| Formula | Space group | Functional | Remark | Excess enthalpy over a mechanical mixture of C2/m PdNb2Se6 and C2/m PdNb2Te6 [meV atom⁻¹] |
|---|---|---|---|---|
| PdNb2Te4Se2 | Cm | DFT (r2SCAN) | doubtful: it includes the strain energy of another functional's geometry | 1.804 |